Computed values

When an O atom (bonded to 1 In, 1 Ga and 1 Zn at 1.79 to 2.07 Å) in melt-quenched amorphous InGaZnO₄ (quench rate 270 K/ps) (defect-free, melt-quenched sample 1) is calculated with r²SCAN (remark: such values missed their lab check; a learned potential made the glass), the quadrupole coupling C_Q of ¹⁷O is 4.95 MHz and the field-gradient asymmetry η is 0.59.